First-principles data

Calculations on HfSnO3 [Pbam] with r²SCAN yield a shear modulus of 61 GPa and a Young's modulus of 152 GPa.
Calculations on orthorhombic Co7Ge (cobalt germanide) [Pmm2] with r²SCAN yield a shear modulus of 84 GPa and a Young's modulus of 222 GPa.
With r²SCAN, we obtain for monoclinic K2ThO3 (potassium thorium oxide) [C2/c] a shear modulus of 30 GPa and a Young's modulus of 79 GPa.
With r²SCAN, we obtain for orthorhombic KCuHf2Se5 (potassium copper hafnium selenide) [Cmcm] a shear modulus of 16.8 GPa and a Young's modulus of 41.7 GPa.
Calculations on tetragonal Ru-Rh compound Ru3Rh4 [I4/mmm] with r²SCAN yield a shear modulus of 187 GPa and a Young's modulus of 466 GPa.
Calculations on Nb6Ni6Zn [R-3m] with r²SCAN yield a shear modulus of 95 GPa and a Young's modulus of 247 GPa.
Calculations on Ge5Te4Se [I4/mmm] with r²SCAN+rVV10 yield a shear modulus of 45 GPa and a Young's modulus of 106 GPa.
With r²SCAN+U, we obtain for monoclinic CoO6Sr2Te [P21/c] a shear modulus of 57 GPa and a Young's modulus of 151 GPa.
With r²SCAN+rVV10, we obtain for Hg4BeTe5 [I-4] a shear modulus of 17 GPa and a Young's modulus of 45 GPa.
Calculations on cubic Co4Ga3Ge (cobalt gallium germanide) [Im-3m] with r²SCAN yield a shear modulus of 85 GPa and a Young's modulus of 221 GPa.
Calculations on Y2Zr3Si4 [P21/c] with r²SCAN yield a shear modulus of 76 GPa and a Young's modulus of 186 GPa.
With r²SCAN, we obtain for Ti3AgN [Cmcm] a shear modulus of 71 GPa and a Young's modulus of 184 GPa.
With r²SCAN, we obtain for orthorhombic ScTa2S4 (scandium tantalum sulfide) [Imm2] a shear modulus of 63 GPa and a Young's modulus of 158 GPa.
With r²SCAN+rVV10, we obtain for Zr6C2N [P42/mnm] a shear modulus of 95 GPa and a Young's modulus of 240 GPa.
Calculations on tetragonal MgTiN2 (magnesium titanium nitride) [I41/amd] with r²SCAN yield a shear modulus of 173 GPa and a Young's modulus of 415 GPa.
Calculations on orthorhombic Mn-Fe compound Mn3Fe [Immm] with r²SCAN yield a shear modulus of 77 GPa and a Young's modulus of 179 GPa.
Calculations on Nb2ReOs [Fm-3m] with r²SCAN yield a shear modulus of 119 GPa and a Young's modulus of 314 GPa.
Calculations on monoclinic Ni2V4O9 (nickel vanadium oxide) [Cc] with r²SCAN yield a shear modulus of 80 GPa and a Young's modulus of 213 GPa.
Calculations on cubic Hf-Rh-Al compound Hf6Rh7Al16 [Fm-3m] with GGA-PBEsol yield a shear modulus of 74 GPa and a Young's modulus of 192 GPa.
With r²SCAN, we obtain for triclinic Pd2F5 (palladium fluoride) [P-1] a shear modulus of 21 GPa and a Young's modulus of 56 GPa.
Calculations on Hf5O2N5 [C2/m] with DFT-LDA yield a shear modulus of 151 GPa and a Young's modulus of 381 GPa.
With r²SCAN+rVV10, we obtain for orthorhombic PbDy2Te4 (lead dysprosium telluride) [Pnma] a shear modulus of 20 GPa and a Young's modulus of 51 GPa.
Calculations on trigonal MgHf2N3 (magnesium hafnium nitride) [P-3m1] with r²SCAN yield a shear modulus of 158 GPa and a Young's modulus of 382 GPa.
With r²SCAN+rVV10, we obtain for hexagonal Sc3Bi2Te (scandium bismuth telluride) [P-62m] a shear modulus of 40 GPa and a Young's modulus of 101 GPa.